{"formula": "InNiO₃", "sg": "R3", "xc": "r²SCAN+U", "energy of formation [eV per atom]": -1.4}
{"formula": "GaBaH₅", "sg": "F-43m", "xc": "r2SCAN", "energy of formation [eV per atom]": -0.3}
{"formula": "monoclinic zinc metasilicate pyroxene", "xc": "r2SCAN", "energy of formation [eV per atom]": -2.5, "experiment": "formation enthalpy = -1262 kJ/mol (monoclinic, 298 K)"}
{"formula": "Sr2NF", "sg": "I41/amd", "xc": "r2SCAN", "energy of formation [eV per atom]": -2.1}
{"formula": "Sn₃PO₄F₃", "sg": "R3", "xc": "r2SCAN", "energy of formation [eV per atom]": -2.2}
{"formula": "CoLiRbH₅", "sg": "Pmmm", "xc": "r2SCAN", "energy of formation [eV per atom]": -0.2}
{"formula": "YAgOS", "sg": "P4/nmm", "xc": "r²SCAN+rVV10", "energy of formation [eV per atom]": -2.2}
{"formula": "Zn4AlPS4", "sg": "Imm2", "xc": "r2SCAN", "energy of formation [eV per atom]": -0.9}
{"formula": "InCuSi₂SbAs₃", "sg": "P1", "xc": "r2SCAN", "energy of formation [eV per atom]": -0.1}
{"formula": "rubidium lutetium double phosphate (Rb₃Lu(PO₄)₂)", "sg": "P-3", "xc": "r2SCAN", "energy of formation [eV per atom]": -2.8}
{"formula": "Be₂Pd₃Y", "sg": "P6/mmm", "xc": "r2SCAN", "energy of formation [eV per atom]": -0.7}
{"formula": "ZnCa₂Si₃N₆", "sg": "P1", "xc": "PBE", "energy of formation [eV per atom]": -1.0}